First-principles data

| Crystal | Space group | Functional | Remark | Bulk elastic modulus [GPa] |
|---|---|---|---|---|
| Ag2EuGaGe | #107 | DFT-r2SCAN | - | 72 |
| AlGaSe2 | #187 | DFT (LDA) | - | 32 |
| Ag2Cl6KSb | #148 | PET-MAD-S 1.6 (machine-learned potential) | - | 15 |
| Cd2S7Zn5 | #160 | PET-MAD-S 1.6 (machine-learned potential) | - | 69 |
| Cd4SSeTe2 | #8 | Stillinger-Weber (force field) | - | 48 |
| Au4BrClRb6 | #139 | DFT-PBEsol | - | 17 |
| chalcopyrite N2SiZn | - | DFT-PBEsol | - | 211 |
| CdCu2SeSiTe3 | #8 | DFT-PBEsol | - | 59 |
| Al3As5BGa | #160 | GFN1-xTB (tight binding) | - | 77 |
| Al4NP3 | #38 | GFN1-xTB (tight binding) | - | 72 |
| Ga5N6Sc | #115 | DFT-PBEsol | - | 180 |
| Au2Ge2HfY | #164 | DFT-PBEsol | - | 113 |
| Ba2OSnSr | #123 | SevenNet-0 (machine-learned potential) | - | 41 |
| Ag2F6Te | #162 | SevenNet-l3i5+D3(BJ) (machine-learned potential) | doubtful: the cell is unstable against strain in DFT | 44 |
| Br4CsIn3 | #65 | MACE-MPA-0 (machine-learned potential) | - | 15 |
| CdAlGeN3 | P21 | DFT-PBEsol | - | 175 |